Pca2_1 ZrO2 (001) slab in vacuum (6 cation layers), polar axis c, each side gains 2 NH3 for every 27 Å² cell, face names follow the film's polarization when cut
functional: r²SCAN+rVV10
remark: not checked against measurements; the lowest empty level may be a vacuum state; the film left that phase as it relaxed, and what it became depends on the search; sensitive to the arrangement of H; the k-mesh can miss a band edge
E_vac − E_CBM at the negative polar face: 0.47 eV
theoretical electronic band gap (counting any surface states): 3.91 eV

m-HfO2 (101) slab in vacuum (P21/c, 8 cation layers), 3 H2O adsorbed on each surface per 41 Å² cell
functional: one-shot HSE06 on r²SCAN+rVV10 orbitals and geometries
remark: not checked against measurements; sensitive to the arrangement of H; the k-mesh can miss a band edge
electron affinity from the bulk CBM, averaged over both surfaces: 1.06 eV